Crystal, System, Theory, Remark, Result
amorphous HfO2 with 6.7 OH/nm², "reaction Hf(NMe2)4 → HfC8H24N4(H)* (in which the surface's O-H bond parts, with what it took from the surface in brackets; Hf(NMe2)4 = tetrakis(dimethylamido)hafnium) at a full inhibitor layer of chlorotrimethylsilane (bound by SiMe3Cl + H* → SiC3H9* + HCl; 2.5 per nm²), less one molecule per cell,, 1.19 nm² cell, gas at 10 Pa", transition-state theory on optB88-vdW//r2SCAN+rVV10, "not checked against measurements; a product has no bond to the surface, and might desorb; one patch of a glass that a learned potential made; the product can fall back, so it assumes a further step that takes 1 s; with estimated vibrations", "common logarithm of the net per-site reaction rate in s⁻¹ at 150 °C, competition from other reactions ignored -7.2; common logarithm of the net per-site reaction rate in s⁻¹ at 250 °C, competition from other reactions ignored -9.5; common logarithm of the net per-site reaction rate in s⁻¹ at 350 °C, competition from other reactions ignored -11.3"
amorphous Si3N4 surface with 4.3 NH2 nm⁻² and 4.3 NH nm⁻², "reaction [C5HF6O2]* + MoO2Cl2 → Cl* + [C5HF6O2]MoO2Cl at a full inhibitor layer of hexafluoroacetylacetone (enol) (bound by Hhfac + NH2* → C5HO2F6* + NH3; 1.7 per nm²), 1.16 nm² cell, gas at 10 Pa", transition-state theory on r2SCAN+rVV10, not checked against measurements; its edge-sharing tetrahedra may be unusually reactive; one patch of a glass that a learned potential made; the slab has a lower form; with estimated vibrations, "common logarithm of the net per-site reaction rate in s⁻¹ at 250 °C, competition from other reactions ignored -14.2; common logarithm of the net per-site reaction rate in s⁻¹ at 400 °C, competition from other reactions ignored -11.3; common logarithm of the net per-site reaction rate in s⁻¹ at 550 °C, competition from other reactions ignored -9.5"
amorphous Al2O3 with 7.2 OH/nm², "reaction O-H* + Ru(C6H6)(chd) → O-Ru(chd)(C6H6·H)* (Ru(C6H6)(chd) = (benzene)(1,3-cyclohexadiene)ruthenium), 1.11 nm² cell, gas at 10 Pa", transition-state theory on r2SCAN+rVV10, "this method missed its lab check on sticking probabilities; a lower path may exist; includes a surface proton's move; one patch of a glass that a learned potential made; the product can fall back, so it assumes a further step that takes 1 s; the slab has a lower form; with estimated vibrations", "common logarithm of the net per-site reaction rate in s⁻¹ at 150 °C, competition from other reactions ignored -14.9; common logarithm of the net per-site reaction rate in s⁻¹ at 250 °C, competition from other reactions ignored -14.5; common logarithm of the net per-site reaction rate in s⁻¹ at 350 °C, competition from other reactions ignored -14.6; common logarithm of the net per-site reaction rate in s⁻¹ at 450 °C, competition from other reactions ignored -14.7"
bare ruthenium(0001), "reaction C6H9* + H2 → hexyne + H* at a full inhibitor layer of 3-hexyne (bound by hexyne → C6H9* + ½ H2; 3.2 per nm²), 1.57 nm² cell, gas at 10 Pa", transition-state theory on r2SCAN+rVV10, this method missed its lab check on layers' densities and losses; a barrierless path may exist; a higher saddle may lie on the way; the loss may only thin the layer, "common logarithm of the net per-site reaction rate in s⁻¹ at 150 °C, competition from other reactions ignored -13.5; common logarithm of the net per-site reaction rate in s⁻¹ at 250 °C, competition from other reactions ignored -8.4; common logarithm of the net per-site reaction rate in s⁻¹ at 350 °C, competition from other reactions ignored -5.6; common logarithm of the net per-site reaction rate in s⁻¹ at 450 °C, competition from other reactions ignored -3.6"
"methylated a-SiO2 representing SiOCH, with surface densities of 2.8 nm⁻² for Si-CH3 and 1.4 nm⁻² for OH", "reaction Ru(dmbd)(CO)3 → Ru(dmbd)(CO)2* + CO (Ru(dmbd)(CO)3 = tricarbonyl(2,3-dimethylbutadiene)ruthenium), 1.45 nm² cell, gas at 10 Pa", transition-state theory on HSE06-D3(BJ)//r2SCAN+rVV10, r2SCAN+rVV10 missed its lab check on sticking probabilities; one patch of a glass that a learned potential made; the slab may have a lower form, "common logarithm of the net per-site reaction rate in s⁻¹ at 150 °C, competition from other reactions ignored -13.6; common logarithm of the net per-site reaction rate in s⁻¹ at 250 °C, competition from other reactions ignored -11.3; common logarithm of the net per-site reaction rate in s⁻¹ at 350 °C, competition from other reactions ignored -9.7; common logarithm of the net per-site reaction rate in s⁻¹ at 450 °C, competition from other reactions ignored -8.6"
bare W(110), "reaction Hf(NEtMe)4 → Hf(NEtMe)3* + NEtMe* (Hf(NEtMe)4 = tetrakis(ethylmethylamido)hafnium) at a full inhibitor layer of acetic acid (bound by AcOH → C2H3O2* + ½ H2; 7.4 per nm²), less one molecule per cell,, 1.48 nm² cell, gas at 10 Pa", transition-state theory on optB88-vdW//r2SCAN+rVV10, "not checked against measurements; from a constrained structure, not a true saddle; the final products' energy is unknown; the inhibitors move aside, over an unknown barrier; with estimated vibrations", "common logarithm of the net per-site reaction rate in s⁻¹ at 150 °C, competition from other reactions ignored -59.6; common logarithm of the net per-site reaction rate in s⁻¹ at 250 °C, competition from other reactions ignored -49.6; common logarithm of the net per-site reaction rate in s⁻¹ at 350 °C, competition from other reactions ignored -42.7"
clean (100) surface of TiN, "reaction Mo(PhEt)2 → C16H19Mo* + H* (by C-H scission, on the surface's metal atoms; Mo(PhEt)2 = bis(ethylbenzene)molybdenum) at a full inhibitor layer of butylphosphonic acid (bound by BuPO3H2 → PC4H10O3* + ½ H2; 5.6 per nm²), less one molecule per cell,, 1.78 nm² cell, gas at 10 Pa", transition-state theory on rev-vdW-DF2//r2SCAN+rVV10, "not checked against measurements; from a constrained structure, not a true saddle; its electronic state is in doubt; the final products' energy is unknown; with estimated vibrations", "common logarithm of the net per-site reaction rate in s⁻¹ at 150 °C, competition from other reactions ignored -38.6; common logarithm of the net per-site reaction rate in s⁻¹ at 250 °C, competition from other reactions ignored -31.6; common logarithm of the net per-site reaction rate in s⁻¹ at 350 °C, competition from other reactions ignored -26.8"
amorphous Ta2O5 with 4.7 OH/nm², "reaction Ru(tmm)(CO)3 → Ru(tmm)(CO)2* + CO (Ru(tmm)(CO)3 = tricarbonyl(trimethylenemethane)ruthenium) at a full inhibitor layer of butanethiol (bound by BuSH + OH* → C4H9S* + H2O; 3.1 per nm²), 1.27 nm² cell, gas at 10 Pa", transition-state theory on rev-vdW-DF2//r2SCAN+rVV10, "not checked against measurements; from a constrained structure, not a true saddle; one patch of a glass that a learned potential made; the slab has a lower form; with estimated vibrations", "common logarithm of the net per-site reaction rate in s⁻¹ at 150 °C, competition from other reactions ignored -15.9; common logarithm of the net per-site reaction rate in s⁻¹ at 250 °C, competition from other reactions ignored -13.0; common logarithm of the net per-site reaction rate in s⁻¹ at 350 °C, competition from other reactions ignored -11.0"